With r²SCAN+rVV10, we obtain for the (010) face of OsSiTe (space group Pmn21) an ionization potential of 5.20 eV.